crystal; symmetry; method; remark; lowest optical phonon at the zone centre (negative if imaginary) [cm⁻¹]
triclinic Pd8SnAs2; P-1; PET-MAD-S 1.6 (machine-learned potential); -; 64.07
Ta3VW4; P4/mmm; PET-OMAD-S (machine-learned potential); -; 46.61
TaNbGe; Pnma; PBEsol; -; 75.27
monoclinic ordered WSe0.5Te1.5; Cm; rVV10; -; 20.28
orthorhombic Sr3SeTe2; Immm; PBEsol; -; 62.67
orthorhombic PtTe5; Cmmm; PET-MAD-S 1.6 (machine-learned potential); -; 45.87
orthorhombic CaIn2SnBi2; Pmc2_1; PET-MAD-S 1.6 (machine-learned potential); doubtful: it relaxed to a cell whose proportions differ from the given one's by over 8%; 25.08
cubic YScPt2; Fm-3m; PET-OMat-S (machine-learned potential); -; 42.99
hexagonal ordered HfSb0.25As0.5P0.25; P-6m2; MACE-MPA-0 (machine-learned potential); -; 68.97
Hf2Sn; I4/mmm; PET-OMAD-S (machine-learned potential); -; 145.3
tetragonal Ta3Au2; I4/mmm; PBEsol; -; 95.46
monoclinic Ba2CaAg2S4; C2/m; PBEsol; -; 52.81